Simulation summary

Task: estimate the DFT-PBEsol result for orthorhombic ordered Na0.5Li0.5MgBN2 (C222, no. 21).
Answer: formation energy per atom -0.82 eV/atom

Q: What does optB86b-vdW give for Li2Al2SeTe3 (P3m1) (remark: doubtful: it includes the strain energy of another functional's geometry)?
A: The formation energy per atom is -0.14 eV/atom.

Task: estimate the SOGGA result for trigonal Mg2SrAs2 (P-3m1, no. 164).
Answer: formation energy per atom -0.90 eV/atom

Task: estimate the DFT-PBEsol result for rhombohedral In2YRbF6 (R3, no. 146).
Answer: formation energy per atom -2.79 eV/atom

Q: What does DFT (LDA) give for tetragonal Zn2AgMg3 (P4/mmm, no. 123) (remark: doubtful: it includes the strain energy of another functional's geometry)?
A: The formation energy per atom is -0.13 eV/atom.

Q: What does optB88-vdW give for monoclinic ordered Ba0.25Sr0.25Ca0.5N2 (P2, no. 3)?
A: The formation energy per atom is -0.73 eV/atom.

Task: estimate the MACE-MPA-0 (machine-learned potential) result for orthorhombic PtAsTe (Pmn2_1, no. 31).
Answer: formation energy per atom -0.40 eV/atom

Task: estimate the MACE-MPA-0+D3(BJ) (machine-learned potential) result for monoclinic ordered InGaTe2.5S0.5 (Cm, no. 8).
Answer: formation energy per atom -0.30 eV/atom

Task: estimate the DFT-PBEsol result for cubic VNb2Ti (F-43m, no. 216).
Answer: formation energy per atom 0.08 eV/atom

Q: What does DFT-PBEsol give for tetragonal Ru4NbHfTi2 (P4/mmm, no. 123)?
A: The formation energy per atom is -0.60 eV/atom.

Task: estimate the optB88-vdW result for trigonal GaIn2La3 (P-3m1, no. 164) (remark: doubtful: it includes the strain energy of another functional's geometry).
Answer: formation energy per atom -0.54 eV/atom

Q: What does DFT-HSE06 give for tetragonal MgAuPd (I4mm, no. 107) (remark: doubtful: it includes the strain energy of another functional's geometry)?
A: The formation energy per atom is -0.60 eV/atom.

Q: What does MS0 give for monoclinic HfAlScMgN4 (P2/m, no. 10)?
A: The formation energy per atom is -1.52 eV/atom.

Task: estimate the DFT-r2SCAN result for monoclinic InTlAg2I4 (P2/m, no. 10).
Answer: formation energy per atom -0.55 eV/atom

Q: What does DFT-PBEsol give for Sr3STe2 (I4/mmm)?
A: The formation energy per atom is -1.84 eV/atom.

Task: estimate the optPBE-vdW result for monoclinic Fe2MgO3 (C2/m, no. 12) (remark: not the ground state; doubtful: it includes the strain energy of another functional's geometry).
Answer: formation energy per atom -1.66 eV/atom

Task: estimate the DFT-PBEsol result for Sn2TiO4 (P-3m1).
Answer: formation energy per atom -1.82 eV/atom

Task: estimate the SevenNet-0 (machine-learned potential) result for tetragonal CuRuTi2 (P4/mmm, no. 123).
Answer: formation energy per atom -0.43 eV/atom

Q: What does rSCAN give for RbScTe2 (R-3m) (remark: doubtful: it includes the strain energy of another functional's geometry)?
A: The formation energy per atom is -1.46 eV/atom.

Task: estimate the PET-MAD-S 1.6 (machine-learned potential) result for trigonal BiPbCsI6 (P312, no. 149).
Answer: formation energy per atom -1.05 eV/atom

Task: estimate the DFT-PBEsol result for tetragonal Ta2HfCN2 (I4mm, no. 107).
Answer: formation energy per atom -1.21 eV/atom

Q: What does PET-OMAD-S+D3(BJ) (machine-learned potential) give for rhombohedral ordered Rb0.5K0.5Ba0.5Sr0.5Br3 (R3, no. 146)?
A: The formation energy per atom is -2.22 eV/atom.

Task: estimate the PET-OMAD-S (machine-learned potential) result for trigonal ordered Al0.125In0.75Ga0.125N (P3m1, no. 156).
Answer: formation energy per atom -0.21 eV/atom

As measured, HfO2 (phase not stated) has a formation enthalpy of -1113.7 kJ/mol, or -3.8476 eV/atom.
Task: estimate the DFT-PBEsol result for monoclinic HfO2 (C2/m, no. 12).
Answer: formation energy per atom -3.48 eV/atom